crystal  symmetry  case  functional  result
In4Ga3As7  R3m  -  HISS  theoretical band gap 0.74 eV
ordered Si0.5Sn0.5  P63mc  -1.5% biaxial strain in the (0001) plane, other dimensions held  DFT (LDA)  strain energy 6.514 meV/atom; mean in-plane stress (negative in compression) -2.769 GPa